DFT results

Ni5Ga2Si (I4/mmm), (100) surface, 3.6 Å film / HSE / work function Φ: 4.5 eV
Al4Cu5Ni (Cm, no. 8), (010)-oriented surface, 8.1 Å film / WC / work function Φ: 4.5 eV
RhNb4Ta3 (P4/mmm, no. 123), (110)-oriented surface, 11.5 Å film / r2SCAN+SOC / work function Φ: 4.5 eV
SnInY4C2 (P-6m2, no. 187), (11-20)-oriented surface, 5.4 Å film / GGA-PBEsol / work function Φ: 3.0 eV
CrMoW, (100) film, about 9 Å thick (on the ordered crystal's own axes), with V for the outermost Cr / r²SCAN / work function Φ: 4.0 eV
NiAu2In, (100) film, about 8 Å thick ({110} on the underlying tetragonal axes) / HSE / work function Φ: 4.6 eV
ZnSr4 (I4/m, no. 87), (101)-oriented surface, 3.7 Å film / GGA-PBEsol / work function Φ: 2.6 eV
Ni2Sc3Mg (P4/mmm, no. 123), (110)-oriented surface, 4.4 Å film / GGA-PBEsol / work function Φ: 3.3 eV
Ir3Ta (R-3m, no. 166), (0001)-oriented surface, 4.5 Å film / LDA / work function Φ: 4.7 eV
OsO2Cl2 (I4/mmm), sheet, 1 layer / HSE06+D3(BJ) / work function Φ: 7.3 eV
Pd8MnV2, (100) film, about 13 Å thick (on the ordered crystal's own axes), with Ag for the outermost Pd / HSE (remark: doubtful) / work function Φ: 3.8 eV
InNbTaC (P-6m2, no. 187), (11-20)-oriented surface, 4.7 Å film / GGA-PBEsol / work function Φ: 3.8 eV
NiPt3Fe4 (P4/mmm, no. 123), (110)-oriented surface, 9.4 Å film / HSEsol / work function Φ: 4.8 eV
SrCaNiZn (R3m), (11-20) surface, 8.3 Å film / AM05 / work function Φ: 1.8 eV
TlK (P63/mmc, no. 194), (11-20)-oriented surface, 10.7 Å film / r²SCAN / work function Φ: 2.5 eV
Mo4C3 (R3m, no. 160), (11-20)-oriented surface, 4.5 Å film / LDA / work function Φ: 4.7 eV